Calculated properties

Task: estimate the HSEsol result for Tl2Se5 (C2/m).
Answer: magnetic moment 0.0 μB/atom

Task: estimate the r2SCAN meta-GGA result for Ti3Nb3Sn2 (R32) (no spin).
Answer: density 7.50 g/cm³, cohesive energy 5.26 eV/atom and states at Fermi level 1.462 per eV per atom

Q: What does G0W0@PBEsol give for W2Fe21C6 (Fm-3m)?
A: The lifetime of electrons at 2 eV by G0W0 from PBEsol is 3.4 fs, the inelastic mean free path of electrons at 2 eV by G0W0 from PBEsol is 0.4 nm, the inelastic mean free path of electrons at 5 eV by G0W0 from PBEsol is 0.3 nm, the lifetime of holes at 2 eV by G0W0 from PBEsol is 3.0 fs, the inelastic mean free path of holes at 2 eV by G0W0 from PBEsol is 0.3 nm and the ratio of majority to minority electrons' paths at 2 eV by G0W0 from PBEsol is 4.2.

Task: estimate the r2SCAN+rVV10 result for ordered AlSe0.75S0.25 (P63mc).
Answer: volume 24 Å³/atom

Q: What does r2SCAN+U give for Mg14FeVO16 (Pmmm)?
A: The formation energy is -2.9 eV/atom.

Q: What does the bands' velocities (r2SCAN, with PBEsol's spin-orbit correction) give for Pt3Cd2In2 (R-3m)?
A: The plasma energy in r2SCAN is 5.35 eV.

Task: estimate the r2SCAN+rVV10 result for the NaRhBi(101) surface (Pnma).
Answer: surface energy 0.6 J/m2

Q: What does r2SCAN meta-GGA give for Zr2CN (R-3m)?
A: The formation energy is -1.5 eV/atom.

Q: What does r2SCAN+rVV10 give for the MgBeSn2As4(211) surface (I-4)?
A: The surface energy is 0.9 J/m2.

Task: estimate the the Bethe-Salpeter equation for an X-ray absorption spectrum (on r2SCAN's bands) result for tetragonal LaVO4 (I41/amd).
Answer: cross-section at the first peak of the O K edge by the Bethe-Salpeter equation 1.99 Mb

Q: What does r2SCAN meta-GGA give for CaLaMnNbO6 (P21)?
A: The formation energy is -3.1 eV/atom.

Task: estimate the r2SCAN+rVV10 result for the RhPd3Bi8(110) surface (P2/m).
Answer: surface energy 0.7 J/m2

Task: estimate the r2SCANh result for KNa2GaO3 (Pnma).
Answer: electronic permittivity 2.71, lowest optical vibration at Γ 48 cm⁻¹ and highest vibration at Γ, with the longitudinal shift 778 cm⁻¹

Q: What does r2SCAN+rVV10 give for the Tl2B12H12(111) surface (Fm-3)?
A: The ionization potential is 6.8 eV.

Task: estimate the HSE06 hybrid DFT result for Sr5TaN5 (Pbcm).
Answer: computed least direct gap 2.11 eV

Task: estimate the r2SCAN+U result for NiTiTeO6 (P-31c).
Answer: volume 11 Å³/atom

Experimentally, ZnSe (F-43m) has a band gap of 2.7 eV (zincblende, 298 K) and a band gap of 2.58 eV (298 K, direct).
Task: estimate the HSE06 hybrid DFT result for ZnSe.
Answer: computed least direct gap 2.48 eV and computed band gap with spin-orbit coupling 2.34 eV

Q: What does r2SCAN meta-GGA give for the TmMn6Sn6(10-10) surface (P6/mmm)?
A: The surface energy is 0.9 J/m2.

Q: What does r2SCAN+rVV10 give for Cu2GeTe2S (Imm2)?
A: The shear modulus is 26 GPa and the Young's modulus is 69 GPa.

Task: estimate the Boltzmann equation in the hybrid HSE06 result for ZnZrNb2O8 (P2).
Answer: share of the lattice thermal conductivity that is tunnelling between modes at 300 K by the Boltzmann equation in HSE06 16.15 %, ratio of the best direction's lattice thermal conductivity to the worst's at 300 K by the Boltzmann equation in HSE06 2.01, lattice thermal conductivity in its worst direction at 300 K by the Boltzmann equation in HSE06 2.22 W/(m K), mean width of the phonons, as a share of their frequency, at 300 K by the Boltzmann equation in HSE06 3.11 %, mean lattice thermal conductivity at 300 K by the Boltzmann equation in HSE06 3.37 W/(m K) and mean lattice thermal conductivity in HSE06 at 300 K in grains of 20 nm 2.1 W/(m K)

Task: estimate the r2SCAN meta-GGA result for NiPdGe2 (P21/m).
Answer: shear modulus 56 GPa and Young's modulus 148 GPa

Q: What does r2SCAN meta-GGA give for the ThCr2Si2-type LaCo2Si2(105) surface?
A: The work function is 3.2 eV.

Q: What does vdW-DF-cx give for La2MgSb4 (P-4m2)?
A: The magnetic moment is 0.0 μB/atom.

Q: What does r2SCAN with independent particles and HSE06's gap, where absorption reaches 1 per μm give for BeSnP2 (I-42d) (remark: by direct transitions alone, 0.98 eV above the indirect gap)?
A: The photon energy at which absorption reaches 1 per μm is 2.61 eV.

Q: What does r2SCAN meta-GGA give for the SrNb2Sb2O9(103) surface (I4/mmm) (remark: perhaps lowered by a distortion)?
A: The surface energy is 0.5 J/m2.

Task: estimate the r2SCAN meta-GGA result for Y2Co2I (P63/mmc).
Answer: formation energy -0.6 eV/atom

Task: estimate the r2SCAN meta-GGA result for Nb3Mo3SnSi (R3).
Answer: bulk modulus 213 GPa

Task: estimate the phonons alone in r2SCAN, at 300 K result for Ta2N (P-3m1).
Answer: mean free path of electrons at 300 K in r2SCAN 5.6 nm

Q: What does r2SCAN+rVV10 give for Cu2CdGeSe2S2 (C2)?
A: The static dielectric constant is 12.

Q: What does HSE06 hybrid DFT give for YInSe2 (R-3m)?
A: The least vertical distance from the electrons' band to the next, near its edge, in HSE06, up to 5 eV is 0.01 eV.

Q: What does r2SCAN+rVV10 give for Ca2Al2Se5 (P-3m1)?
A: The formation energy is -1.5 eV/atom.

Task: estimate the HSE06 hybrid DFT result for Mg3ZnO4 (Pm-3m) (temperature: 300).
Answer: lattice thermal conductivity in its best direction at 300 K by the Boltzmann equation in HSE06 22.16 W/(m K), mean lattice thermal conductivity with one isotope of each element at 300 K by the Boltzmann equation in HSE06 22.93 W/(m K), share of the heat-carrying phonons' scattering that is by four-phonon collisions at 300 K by the Boltzmann equation in HSE06 8.1 %, free path beyond which half of the heat is carried at 300 K by the Boltzmann equation in HSE06 139.7 nm, lattice thermal conductivity along a at 300 K by the Boltzmann equation in HSE06 22.16 W/(m K) and lattice thermal conductivity along b at 300 K by the Boltzmann equation in HSE06 22.16 W/(m K)